{"formula": "orthorhombic C7H11LaN10O6", "sg": "I2_12_12_1", "xc": "r2SCAN+SOC", "r²SCAN bandgap including SOC [eV]": 3.87}
{"formula": "monoclinic CsRb3P2O7", "sg": "C2/m", "xc": "r2SCAN+SOC", "r²SCAN bandgap including SOC [eV]": 5.25}
{"formula": "Li3ZrCl7", "sg": "Cm", "xc": "r2SCAN+SOC", "r²SCAN bandgap including SOC [eV]": 3.68}
{"formula": "cubic RbNa3Pa4O12", "sg": "Im-3", "xc": "r2SCAN+SOC", "r²SCAN bandgap including SOC [eV]": 2.83}
{"formula": "Fr2TlF5", "sg": "P4/mmm", "xc": "r2SCAN+SOC", "r²SCAN bandgap including SOC [eV]": 3.80}
{"formula": "cubic Mg6PdO8", "sg": "Fm-3m", "xc": "r2SCAN+SOC", "r²SCAN bandgap including SOC [eV]": 2.51}
{"formula": "cubic Rb4Mg3SnCl12", "sg": "Im-3m", "xc": "r2SCAN+SOC", "r²SCAN bandgap including SOC [eV]": 3.95}
{"formula": "trigonal BaTaNbS6", "sg": "P3", "xc": "r2SCAN+SOC", "r²SCAN bandgap including SOC [eV]": 1.23}
{"formula": "tetragonal Ag2AlBS4", "sg": "I-4", "xc": "r2SCAN+SOC", "r²SCAN bandgap including SOC [eV]": 2.54}
{"formula": "α-strontium diphosphate", "xc": "r2SCAN+SOC", "r²SCAN bandgap including SOC [eV]": 5.88}
{"formula": "Na5Bi(P2O7)2", "sg": "P-1", "xc": "r2SCAN+SOC", "r²SCAN bandgap including SOC [eV]": 4.24}
{"formula": "orthorhombic Ca7HfN6", "sg": "Ibam", "xc": "r2SCAN+SOC", "r²SCAN bandgap including SOC [eV]": 1.58}